## In<sub>2</sub>BP<sub>2</sub>As [I-4m2], (100) surface, film 3.8 angstroms in thickness
DFT (PBE) results
IP: 4.29 eV